When ordered ScSb0.2As0.8 (No. 71) is calculated with PET-OMAD-S (machine-learned potential), the incompressibility is 81 GPa.

We ran PBEsol on Ca4SnAs (P4/mmm) and found that its mean density of states in a window of roughly ±0.2 eV centred on EF is 0.464 states/eV per atom, its modulus of rigidity (Hill average) is 21.78 GPa, its Young's modulus (Voigt–Reuss–Hill average) is 54.77 GPa, its C11 is 65.90 GPa, its C12 is 30.63 GPa and its C13 is 16.49 GPa.

We ran HSE06 on AgLi2AsS4 (I-42m) and found that its calculated minimum direct energy gap is 2.960 eV.

We ran r2SCAN on RuWO5 (Amm2) (remark: without LO-TO splitting) and found that its top zone-centre optical mode is 907 cm-1.